DFT results

threefold N in HfO2, 6 nm on 1.28 nm of SiO2 | VASP (HSE06 single points, Freysoldt) | E_B: 0.000 eV | log10 of the threshold voltage shift in mV: 0.720 | log₁₀ of the gate current density J_g in A/cm²: -6.28 | log10 of the burst (telegraph) noise in µV: 2.59